First-principles data

We ran HSE06 on C on La's site in amorphous La2O3 (mean over sites) (remark: this method failed its lab check; a learned potential made the glass) and found that its effective correlation energy U (charge 0) is -1.93 eV.